Simulation summary

DFT-PBE run on Ni2HgSi in P4/mmm, (110) surface, 4.0 Å film finished: surface energy γ = 1.02 J/m²
rSCAN run on Y2O3 in Pccn, (010) surface, 18.2 Å film finished: ionization potential = 4.03 eV